Simulation summary

Q: What does r²SCAN+rVV10 give for Tl$_3$AsSe$_3$ (thallium arsenic selenide) in R3m, rhombohedral?
A: The bulk modulus B is 25 GPa.

Task: estimate the DFT-PBE result for VMn in Pm$\bar{3}$m, cubic.
Answer: E$_f$ -0.27 eV per atom